First-principles data

With r²SCAN-D4//ωB97X-D3(BJ), we obtain for the gas-phase dissociative ionization e⁻ + CF2 → CF⁺ + F + 2 e⁻ a thermochemical threshold at 0 K of 14.73 eV.
With B2GP-PLYP-D3(BJ)//ωB97X-D3(BJ), we obtain for dissociative electron capture by gaseous AlHI2 to give AlHI⁻ and atomic iodine (remark: not checked against measurements) a thermochemical threshold at 0 K of 1.70 eV.
Calculations on the reaction S(O)H(g) + e⁻ → SH(g) + O⁻(g) with CCSD(T)//ωB97X-D3(BJ) (remark: not checked against measurements) yield a thermochemical threshold at 0 K of 2.71 eV.
With CCSD(T)//ωB97X-D3(BJ), we obtain for the gas-phase ion-pair formation e⁻ + SiHMeCl2 → SiHCl2⁻ + CH3⁺ + e⁻ (remark: not checked against measurements) a thermochemical threshold at 0 K of 11.43 eV.
Calculations on the gas-phase dissociative ionization e⁻ + GeMe3(NSi2H6) → GeMe3 + NSi2H6⁺ (rearranged) + 2 e⁻ with r²SCAN-D4//ωB97X-D3(BJ) (remark: not checked against measurements) yield a thermochemical threshold at 0 K of 9.90 eV.
Calculations on the TaF⁺ + OH⁻ channel in the electron-impact ion-pair dissociation of gas-phase TaF(OH) with r²SCAN-D4//ωB97X-D3(BJ) (remark: not checked against measurements; a ground state's spin is unsure) yield a thermochemical threshold at 0 K of 11.53 eV.
Calculations on the electron-induced heterolytic dissociation SnCl2(OH2) → SnCl2⁻ + H2O⁺ in the gas phase with CCSD(T)//ωB97X-D3(BJ) (remark: not checked against measurements) yield a thermochemical threshold at 0 K of 11.58 eV.
With ωB97M-V//ωB97X-D3(BJ), we obtain for the gas-phase electron-impact dissociative ionization e + BrCN → CN⁺ + Br + 2e (parent molecule: cyanogen bromide) a thermochemical threshold at 0 K of 17.79 eV.
Calculations on the gas-phase dissociative electron attachment e⁻ + Rh(hfac)(CO) → Rh(hfac)⁻ + CO (hfac: hexafluoroacetylacetonato) with r²SCAN-D4//ωB97X-D3(BJ) (remark: not checked against measurements) yield a thermochemical threshold at 0 K of 0.58 eV.
With PBE0-D3(BJ)//ωB97X-D3(BJ), we obtain for the gas-phase dissociative electron attachment e⁻ + BMe2(NHMe) → BMe2 + NHMe⁻ (remark: not checked against measurements) a thermochemical threshold at 0 K of 5.13 eV.
With B2GP-PLYP-D3(BJ)//ωB97X-D3(BJ), we obtain for the gas-phase ion-pair formation e⁻ + BCl(NMe3) → B(NMe3)⁺ + Cl⁻ + e⁻ (remark: not checked against measurements) a thermochemical threshold at 0 K of 6.43 eV.
With PBE0-D3(BJ)//ωB97X-D3(BJ), we obtain for the gas-phase dissociative electron attachment e⁻ + InCl2(OEt) → InCl2⁻ + OEt (remark: not checked against measurements; a structure keeps a stray imaginary mode) a thermochemical threshold at 0 K of -0.54 eV.